Simulation summary

With r2SCAN meta-GGA, we obtain for the (0 1 0) facet of PdAu4Al (Amm2) (8.0 Å thick layer) (remark: doubtful: it includes the strain energy of another functional's geometry) a surface energy of 1.00 J/m2.

Calculations on the (11-20) surface of TaNb2VN4 (P-6m2) (4.3 Å film) with MACE-MPA-0 (machine-learned potential) yield a surface energy of 2.29 J/m2.

Calculations on the (10-10) surface of ScCuGe (P-62m) (16.7 Å film) with HSE06 hybrid DFT (remark: doubtful: it includes the strain energy of another functional's geometry) yield a surface energy of 1.77 J/m2.

With DFT-LDA, we obtain for the (1 1 0) facet of Sc3BC3 (P4/mmm) (7.0 Å thick layer) (remark: doubtful: it includes the strain energy of another functional's geometry) a surface energy of 1.50 J/m2.